Calculated properties

| crystal | space group | theory | density of states at the Fermi energy [per eV per atom] |
|---|---|---|---|
| monoclinic SrFeN2 (strontium iron nitride) | P2_1/c | DFT-r2SCAN | 0.22 |
| monoclinic Ti3Te4 (titanium telluride) | C2/m | DFT-r2SCAN | 0.63 |
| monoclinic InW2O2F6 | Cm | r2SCAN+U | 0.064 |
| tetragonal intermetallic VFePd14 | P4/mmm | DFT-r2SCAN | 0.91 |
| CuAlOTe | P4/nmm | DFT-r2SCAN | 0.23 |
| LaYCo8B2 | P6/mmm | DFT-r2SCAN | 0.50 |
| tetragonal intermetallic BaScPt | P4/nmm | r2SCAN+rVV10 | 0.70 |
| orthorhombic Y3NiN (yttrium nickel nitride) | Cmcm | DFT-r2SCAN | 0.61 |
| Cu2MnTi3(PO4)6 | P1 | r2SCAN+U | 0.22 |
| monoclinic intermetallic BaSr5 | C2/m | DFT-r2SCAN | 0.32 |